Crystal & Symmetry & Case & Theory & Remark & Result & lab value \\
\hline
Ti4Si3Ge & P2/m & -1.6% uniaxial strain along [001] & PBE & - & N(E) within ~0.2 eV of EF 0.506 states/eV per atom & - \\
orthorhombic YRe2SiC & Cmcm & - & LAK & - & N(E) within ~0.2 eV of EF 0.393 states/eV per atom & - \\
monoclinic Pt3NiSi4 & Pm & biaxially strained by +2% in the (010) plane & LAK & - & N(E) within ~0.2 eV of EF 0.279 states/eV per atom & - \\
cubic ZrTi3N4 & Pm-3m & - & revPBE & - & N(E) within ~0.2 eV of EF 0.445 states/eV per atom & - \\
L12 FePd3 & Pm-3m & - & PBEsol & - & N(E) within ~0.2 eV of EF 0.878 states/eV per atom; ⟨vF⟩ 3.008 10⁵ m/s; spin polarization around the Fermi energy -45.46 %; largest on-site spin moment 3.319 μ_B & ordered moment 2.72 μB (Cu3Au type, for Fe, ordered state) \\
ZrMoGeSi3 & Amm2 & -2.25% uniaxial strain along [100] & PBEsol & - & N(E) within ~0.2 eV of EF 0.391 states/eV per atom; E_strain 7.502 meV/atom; uniaxial stress (tension positive) -6.817 GPa & - \\
trigonal HfTi2MoN4 & P3m1 & under 1.5 GPa pressure & PBEsol & - & N(E) within ~0.2 eV of EF 0.562 states/eV per atom & - \\
TiNbAlC & P-3m1 & +1.5% biaxial strain in the (0001) plane & PBE & - & N(E) within ~0.2 eV of EF 0.323 states/eV per atom & - \\
hexagonal ZrMoN2 & P-6m2 & (0001) biaxial strain, ε∥ = +3%, ε⊥ = 0 & r2SCAN & - & N(E) within ~0.2 eV of EF 0.199 states/eV per atom; ⟨vF⟩ 2.208 10⁵ m/s & - \\
Ti2CCl2 MXene & - & - & r2SCAN+rVV10 & - & N(E) within ~0.2 eV of EF 0.294 states/eV per atom & - \\
LaCu2Si2 & I4/mmm & - & r2SCAN & - & N(E) within ~0.2 eV of EF 0.270 states/eV per atom & - \\
orthorhombic PtSi & Pnma & biaxially strained by -3.6% in the (001) plane & r2SCAN & - & N(E) within ~0.2 eV of EF 0.253 states/eV per atom; E_strain 37.39 meV/atom; half-trace of the in-plane stress tensor (compression negative) -11.29 GPa & - \\
cubic BaLaTi2O6 & Fm-3m & [001], [110] shear strain component = +1.12% & LDA & - & N(E) within ~0.2 eV of EF 0.244 states/eV per atom; E_strain 0.482 meV/atom; shearing stress (τ) 1.152 GPa & - \\
La2TiFeO6 & Fm-3m & - & PBEsol & - & N(E) within ~0.2 eV of EF 0.254 states/eV per atom; spin polarization around the Fermi energy -98.80 %; largest on-site spin moment 3.386 μ_B & - \\
CsCl-type LaHg & Pm-3m & - & vdW-DF-cx & - & N(E) within ~0.2 eV of EF 1.322 states/eV per atom; ⟨vF⟩ 3.720 10⁵ m/s & - \\
tetragonal HfNi6Al & P4/mmm & - & r2SCAN & doubtful & N(E) within ~0.2 eV of EF 0.617 states/eV per atom & - \\
cubic Laves phase ScAl2 & - & - & vdW-DF-C09 & - & N(E) within ~0.2 eV of EF 0.609 states/eV per atom & - \\
Pt6PbSb & P4/mmm & - & r2SCAN & doubtful & N(E) within ~0.2 eV of EF 0.453 states/eV per atom & - \\
hcp Li & P63/mmc & - & LDA & - & N(E) within ~0.2 eV of EF 0.488 states/eV per atom; ⟨vF⟩ 7.485 10⁵ m/s & - \\
HfSi & P63/mmc & - & SCAN & doubtful & N(E) within ~0.2 eV of EF 0.257 states/eV per atom; ⟨vF⟩ 5.262 10⁵ m/s & - \\
tetragonal Zn5STe4 & I4/mmm & - & PBE & - & N(E) within ~0.2 eV of EF 0.288 states/eV per atom & - \\
orthorhombic W3Ag & Cmmm & under 4.5 GPa pressure & PBE & - & N(E) within ~0.2 eV of EF 0.613 states/eV per atom; ⟨vF⟩ 5.358 10⁵ m/s & - \\
SrPd2BiP & I4mm & - & r2SCAN & - & N(E) within ~0.2 eV of EF 0.424 states/eV per atom & - \\
rhombohedral LiIrF6 & R-3 & - & RPBE & - & N(E) within ~0.2 eV of EF 0.829 states/eV per atom; spin polarization around the Fermi energy -100 %; largest on-site spin moment 0.895 μ_B & - \\